First-principles data

formula & space group & system & expt. & theory & result \\
\hline
SnZnO$_2$ & P4mm & pressurized to 2 GPa & - & PBE+D3(BJ) & V/N 15 Å³ per atom \\
ordered GaP$_{0.5}$As$_{0.5}$ & P3m1 & - & GaP0.5As0.5 (alloy, F-43m): smallest direct gap 2.04 eV (polycrystal, 1e+17 carriers per cm³, 300 K, electroreflectance) & DFT (PBE) & calculated smallest direct gap 1.175 eV \\